Simulation summary

r²SCAN+SOC run on HfTiZr₄Si₄ (space group #83), -2% (001) biaxial strain finished: cell volume per atom = 18 Å^3/atom
rVV10 run on Mo3VS8 (space group Pmm2) finished: K0 = 57 GPa